{"compound": "CdSe (cadmium selenide)", "space_group": "P6₃mc, #186", "system": "wurtzite structure, in tension along [2-1-10], other stresses relaxed", "method": "HSE06 on r2SCAN geometries", "remark": "on a coarse k-mesh that may miss the band edges", "band gap (at r2SCAN's highest stress) [eV]": 1.30}